Computed values

PuTcB2 (space group Pnma) was studied in r²SCAN, where its intraband plasma frequency equals 1.62 eV, its square root of the mean-square Fermi velocity equals 1.81 ×10⁵ m/s, its bulk resistivity × electron mean free path equals 36.3 ×10⁻¹⁶ Ω m², its minimum plasma frequency equals 1.10 eV, its maximum Drude plasma frequency equals 1.83 eV and its ρλ product along the best axis equals 29.3 ×10⁻¹⁶ Ω m². Within r²SCAN+U, ZnNiVO(PO4)2 (space group Pnma) is found to have a hole mass along the b-axis of 3.4 mₑ. Within r²SCAN+rVV10, RbYCuBr6 (space group P1) is found to have a minimum Cu–Br interatomic distance of 2.44 angstrom, a minimum Y–Br interatomic distance of 2.69 angstrom and a minimum Rb–Br interatomic distance of 3.36 angstrom. MnFe2Pd9 (space group P4/mmm) was studied in r²SCAN, where its formation energy equals -0.23 eV atom⁻¹.